First-principles data

According to SCAN+rVV10, ordered Sr0.5Ca0.5HfSb2 (#10) (remark: doubtful: it includes the strain energy of another functional's geometry) has a formation energy referenced to the R-3m phases of CaHfSb2 and SrHfSb2 of 5.614 meV atom⁻¹. At the SCAN+rVV10 level, SrCa3Hf4Sb8 (R-3m) (remark: doubtful: it includes the strain energy of another functional's geometry) shows a formation energy referenced to the R-3m phases of CaHfSb2 and SrHfSb2 of 4.390 meV atom⁻¹.